DFT results

r²SCAN molecular dynamics predicts that the recoil ejection of SiCl2 from the surface of reconstructed amorphous SiO2 surface with free OH, with 4.1 HCl/nm² added (one run with SiCl2 recoiling as a unit at an initial 32.21 eV along the outward normal, bound to the surface by 2 Si–O bonds, its Si starting 1.29 Å below the uppermost atom, 1.45 nm² supercell at 0 K) (remark: a learned potential made the glass) has a sum of the sphere-projected local magnetic moments on the SiCl2 at 56.72 fs of 0.79 Bohr magnetons, a sum of the sphere-projected local magnetic moments on the SiCl2 at 67.22 fs of 0.94 Bohr magnetons, a sum of the sphere-projected local magnetic moments on the SiCl2 at 76.22 fs of 0.97 Bohr magnetons and a sum of the sphere-projected local magnetic moments on the SiCl2 at 86.72 fs of 1.01 Bohr magnetons.